Calculated properties

B4 magnesia(10-10) slab, 8.6-Å-thick slab by DFT-LDA → electron affinity 2.90 eV [measured: MgO (Fm-3m): electron affinity = 0.85 eV]
Ag6LiInS4 in I222 by PET-OMat-S (machine-learned potential) (remark: doubtful: it relaxed to a cell whose proportions differ from the given one's by over 8%) → elastic Debye temperature 95.87 K
ScGa2AlO6 in R3 by r2SCAN+rVV10 → hole mass (harmonic mean over directions) 2.117 m_e
CoCu3 in Pm-3m by MACE-MPA-0 (machine-learned potential) → shear modulus (Hill average) 56.54 GPa, Young's modulus (Hill average) 149.6 GPa, highest zone-centre vibration of the computed cell 238.9 cm⁻¹, energy of mixing from Cu and Co in the Fm-3m structure 154.9 meV/atom, Poisson's ratio (Hill average) 0.323, longitudinal speed of sound in a polycrystal 4.948 km/s
CdZnO2(11-20) slab in R3m, 5.0-Å-thick slab by GGA-PBEsol → surface energy 0.82 J/m2
Pd2GeSi in Pmc21 by GGA-PBE → formation energy -0.48 eV/atom
H4PF in P6_3mc, point defect S_F, 1/6 substitution by PBEsol0 → computed widest gap near the Fermi level 4.426 eV, computed gap between filled and empty levels 1.327 eV, net spin moment of the cell 1 μB, largest spin moment on one atom 0.529 μB
CrMoCN(11-20) slab in P3m1, 4.2-Å-thick slab by MACE-MPA-0 (machine-learned potential) → surface energy 2.15 J/m2
PtNiSi2 in Pmc2_1 by DFT-LDA (remark: doubtful: it includes the strain energy of another functional's geometry) → formation energy -0.66 eV/atom
AlCu in P-1, neutral Al vacancy (next to 3 Al and 8 Cu), 30-atom cell, Al-rich by PET-OMat-S (machine-learned potential) → formation energy 1.48 eV
Ba2TaSnO6 in P4/mmm, point defect Nb_Ta, 1/4 substitution by GGA-PBE → lattice constant a 4.191 Å, lattice constant c 8.525 Å, mean distance from the doped site to its 6 nearest neighbours 2.076 Å, change in volume per atom -0.268 %
AlGaTeSe, sheet by vdW-DF2 (remark: doubtful: it includes the strain energy of another functional's geometry) → energy of mixing from Al2TeSe and Ga2TeSe as such sheets -21.52 meV/atom
dhcp cobalt(0001) slab, 4.0-Å-thick slab by GGA-PBE → mean distance to the nearest neighbour 2.391 Å, distance between the film's outermost nuclei 1.911 Å, shortest distance between two atoms 2.391 Å
Mg2CoRhNi4C2 in I4/mmm by PET-OMat-S (machine-learned potential) → volume 11.4 Å³/atom
GeSi9C2 in P1, neutral point defect Vac_Si (site 9 of 9), 24-atom simulation cell, with respect to the elemental phases by r²SCAN → formation energy 2.57 eV
PdPt3Ge2Si2 in Pm by PET-MAD-S 1.6 (machine-learned potential) → shear modulus (Hill average) 57.84 GPa, Young's modulus (Hill average) 154.0 GPa, highest zone-centre vibration of the computed cell 360.2 cm⁻¹, energy of mixing from Pt2GeSi and Pd2GeSi in the Pmc21 structure -5.489 meV/atom